Calculated properties

[PBEsol] Ga3AlN3P (Cm), (010) surface plane, 6.7-Å-thick slab: electron affinity = 3.79 eV
[PBE] AlBN2, C replacing N (C_N) (next to 2 B) in a sheet, 1-in-16 replacement: electron affinity = 4.04 eV
[PBE+D3(BJ)] HfSSe (P3m1), nanosheet, 3L: electron affinity = 5.07 eV
[PBEsol] Al2SiO5 (Cmcm), (001) surface plane, 13.6-Å-thick slab: electron affinity = 3.06 eV
[PBE] calcium nitride chloride (Ca2NCl) (P-3m1), (11-20) surface plane, 3.6-Å-thick slab: electron affinity = 1.89 eV
[r2SCAN] Sc2InGaN4 (P2_1/m), (010) surface plane, 7.9-Å-thick slab: electron affinity = 3.14 eV
[PBE] ScInN2 (C2/m), (010) surface plane, 6.5-Å-thick slab: electron affinity = 3.98 eV
[PBE+D3(BJ)] Sn4Se5S3 (Cm), nanosheet, 3L (remark: doubtful): electron affinity = 5.25 eV
[HSE06@PBE] beta-trigermanium tetranitride (P6_3/m), (0001) surface plane, 4.7-Å-thick slab: electron affinity = 5.58 eV
[LDA] SiSn (Amm2), (010) surface, 12.7 Å film, hydrogen-capped: electron affinity = 3.65 eV
[PBE+D4] copper aluminium ditelluride (CuAlTe2) (I-42d), (110) surface plane, 8.5-Å-thick slab: electron affinity = 4.12 eV
[PBE+D3(BJ)] beta-trisilicon tetranitride, (0001) surface plane, 4.4-Å-thick slab: electron affinity = 4.60 eV; vs experimental value: Si3N4 (amorphous): electron affinity 2.1 eV